With r²SCAN, against HSE06's band edges, we obtain for Ge on Nb's site in fergusonite LuNbO4 in C2/c a defect's acceptor level, above the valence-band top of 1.09 eV, a defect's deepest level, from the nearer band edge of 1.09 eV, a peak of the defect's emission of 2.79 eV and a defect's classical barrier to capture of 1.44 eV.
Calculations on B2CaO6 in Immm, orthorhombic with r2SCAN yield a density of 2.36 g/cm³ and a cohesive energy of 5.48 eV/atom.